rhombohedral barium metatitanate, P on the Ti site by DD-RSH-CAM (remark: this charge state isn't settled) -> nearest-neighbour P–O distance, charge state +1 1.52 Å, off-center displacement of P (charge state +1) 0.53 Å, nearest-neighbour P–O distance, charge state 0 1.52 Å, off-center displacement of P (charge state 0) 0.51 Å